DFT results

When KNa2NpO4 [Fmmm] is calculated with r2SCAN shifted to the HSE06 gap, the static index of refraction (electronic only) is 1.83, the optical permittivity ε_opt is 3.37, the index of refraction at 589 nm is 1.88, the static electronic birefringence is 0.124, the Δn at 589 nm is 0.146 and the ν_d is 23.